{"formula": "HfSn3O8", "sg": "C2/m", "case": "ε_biax = +1.6% in the (001) plane", "xc": "GGA-PBEsol", "volume [Å³ per atom]": 12.4}
{"formula": "TiZr2Ta5Si4", "sg": "Cmm2", "case": "under uniaxial strain of -3% in the [010] direction", "xc": "r²SCAN", "longest distance from Si to its first shell of neighbours [Å]": 2.684, "mean transverse strain [%]": 0.754}
{"formula": "WVS2Te2", "case": "freestanding sheet, in the unit cell of WMoS2Te2", "xc": "GGA-PBE", "remark": "doubtful", "work function [eV]": 4.57}
{"formula": "Hf2ZrVSe8", "sg": "P-3m1", "xc": "r²SCAN", "calculated band gap [eV]": 0.00}
{"formula": "Ba2TiHfO6", "sg": "Fm-3m", "xc": "GGA-PBEsol", "energy of formation [eV per atom]": -3.35}
{"formula": "Ag2Na2Cl3Br", "sg": "Pmm2", "case": "ε_biax = +1.6% in the (001) plane", "xc": "PBE0@PBE", "calculated band gap [eV]": 4.39}
{"formula": "TiSe2", "case": "freestanding sheet", "xc": "GGA-PBEsol", "density of states within about 0.2 eV of the Fermi level [states/eV per atom]": 0.280}
{"formula": "CdI2", "sg": "P42/nmc", "xc": "MACE-MPA-0+D3(BJ) (machine-learned potential)", "bulk modulus [GPa]": 13, "experimental value": "CdI2 (phase not stated): bulk modulus = 17.4 GPa"}
{"formula": "CuCo5O6", "sg": "P3m1", "case": "under 8 GPa pressure", "xc": "GGA-PBE", "volume [Å³ per atom]": 10.9}
{"formula": "CaF2", "sg": "Pmc21", "case": "under +3.38% shear between [100] and [010]", "xc": "PET-OMAD-S (machine-learned potential)", "energy relative to the unstrained cell [meV/atom]": 0.869, "shear stress [GPa]": 0.509}
{"formula": "In2AlSb3", "sg": "I-4m2", "xc": "HSE06@PBE", "calculated smallest direct gap [eV]": 0.872}
{"formula": "Bi2OTe2", "sg": "P4/nmm", "case": "in the unit cell of Bi2OSe2", "xc": "PBE+D3(BJ)", "elastic constant C11 [GPa]": 159.2, "elastic constant C12 [GPa]": 112.0, "elastic constant C13 [GPa]": 93.03, "elastic constant C33 [GPa]": 87.94, "elastic constant C44 [GPa]": 0.13}
{"formula": "MgO", "xc": "r²SCAN", "calculated smallest direct gap [eV]": 5.287, "experimental value": "band gap = 7.7 eV (approximate)"}
{"formula": "ZrTiO4", "sg": "P-4m2", "xc": "DFT-LDA", "remark": "doubtful", "mean electron mass [electron masses]": 0.92}
{"formula": "WMo2N3", "sg": "P63/mmc", "case": "ε_biax = -1.6% in the (0001) plane", "xc": "GGA-PBEsol", "lattice constant a [Å]": 2.788, "lattice constant c [Å]": 17.19, "density [g/cm³]": 11.99, "mean distance to the nearest neighbour [Å]": 2.149, "shortest distance from W to its first shell of neighbours [Å]": 2.152, "longest distance from W to its first shell of neighbours [Å]": 2.152}
{"formula": "ScSbSeTe2", "case": "sheet, +1.2% biaxial strain in its plane", "xc": "PET-OMAD-S (machine-learned potential)", "lowest optical phonon at the zone centre (negative if imaginary) [cm⁻¹]": 44.64}
{"formula": "Ba3SrTe4", "sg": "Pm-3m", "case": "uniaxial [110] strain of +2%, laterally clamped", "xc": "GGA-PBEsol", "mean distance to the nearest neighbour [Å]": 3.434, "shortest distance from Ba to its first shell of neighbours [Å]": 3.434, "longest distance from Ba to its first shell of neighbours [Å]": 3.469}
{"formula": "BN", "case": "freestanding sheet, uniaxial Δa/a0 = +2.4% at fixed transverse dimensions, with a the shortest lattice vector", "xc": "DFT-LDA", "energy relative to the unstrained cell [meV/atom]": 13.15, "uniaxial stress, positive in tension [N/m]": 6.798}
{"formula": "Zn4S3Te", "sg": "P3m1", "xc": "PET-MAD-S 1.6 (machine-learned potential)", "shear modulus (Hill average) [GPa]": 30.87, "Young's modulus (Hill average) [GPa]": 80.10, "elastic constant C11 [GPa]": 107.7, "elastic constant C12 [GPa]": 47.57, "elastic constant C13 [GPa]": 38.01, "elastic constant C33 [GPa]": 130.4}
{"formula": "V2CN", "sg": "P4/mmm", "case": "ε_biax = -0.8% in the (110) plane", "xc": "PBE+D2", "density of states within about 0.2 eV of the Fermi level [states/eV per atom]": 0.645, "mean Fermi velocity [10⁵ m/s]": 4.608, "energy relative to the unstrained cell [meV/atom]": 2.548, "mean in-plane stress, positive in tension [GPa]": -6.057}
{"formula": "WSe3", "sg": "P6/mmm", "xc": "LAK", "density of states within about 0.4 eV of the Fermi level [states/eV per atom]": 0.665}
{"formula": "CaCdHg6S8", "sg": "P-42m", "case": "under 2 GPa pressure", "xc": "GGA-PBEsol", "volume [Å³ per atom]": 24.8}
{"formula": "PbGe5C2", "sg": "P3m1", "xc": "GGA-PBEsol", "lattice constant a [Å]": 3.283, "lattice constant c [Å]": 15.05, "density [g/cm³]": 7.026, "mean distance to the nearest neighbour [Å]": 2.241, "shortest distance from Pb to its first shell of neighbours [Å]": 2.941, "longest distance from Pb to its first shell of neighbours [Å]": 3.290}
{"formula": "CaLi2ZrS4", "sg": "Pc", "xc": "HSE", "calculated band gap [eV]": 2.63}